DFT results

amorphous mixed oxide of indium, gallium and zinc in the atomic proportions 2:1:3, nearest metal to an H on metal at an O vacancy holding one H (charge -1; with two electrons trapped on metals) | r2SCAN ΔSCF (remark: not checked against measurements; a learned potential made the glass; without the cell's charged background, about 0.2 eV higher per unit of positive charge; most sites may ionize in a larger cell; some sites aren't minima in HSE06; some sites include a lasting rearrangement of the glass; most sites are probably less stable than at charge +1) | average In 3d binding energy of the 3 sites bonded to 4 O and 1 H minus the average for In in the defect-free film: -0.03 eV | average In 3d binding energy of the 5 sites bonded to 5 O and 1 H minus the average for In in the defect-free film: -0.22 eV | Zn 2p core-level shift (CLS) averaged over 11 Zn sites and referenced to the mean Zn binding energy in the defect-free film: 0.21 eV | min. ΔBE(Zn 2p) (11 Zn sites, vs. mean Zn BE of the defect-free film): -0.12 eV | Zn 2p BE shift vs. the defect-free film's Zn mean (highest of 11 sites occupied by Zn): 0.60 eV | average Zn 2p binding energy of the 8 sites bonded to 3 O and 1 H minus the average for Zn in the defect-free film: 0.30 eV
InGaZnO<sub>4</sub> in the amorphous phase, In atom (with a share of the trapped electrons; neighbours O at 2.08, 2.17 and 2.26 Å; nearest metal Ga at 2.64 Å; 1.57 Å from the defect) at an O vacancy with one H 2.2 Å away (charge -1; as H on metal; the missing O was bonded to 1 In, 1 Ga and 1 Zn; the metals nearest to the vacant site are In at 1.6 Å, Ga at 1.7 Å, Zn at 2.5 Å, Zn at 2.7 Å and Ga at 3.7 Å) | LAK ΔSCF on r2SCAN geometries (remark: not checked against measurements; a learned potential made the glass; metals trap two of the electrons, and in HSE06 such forms are almost never as stable as charge +1; without the cell's charged background, about 0.2 eV higher per unit of positive charge) | In 3d binding energy relative to the average for indium in the defect-free film: -0.04 eV